First-principles data

rev-vdW-DF2 predicts that Ir(acac)(CO)2 adsorbed on Ir(211) precovered with 7.7 CO per nm² (1.82 nm² cell, acac: acetylacetonate) (remark: an adsorbed state may be short-lived; it may split as it lands) has a net atoms-in-molecules (AIM) charge of the adsorbate of 0.01 e, an adsorption-induced work function change of -0.68 eV and a maximum harmonic vibrational wavenumber of the adsorbate of 3067 cm⁻¹.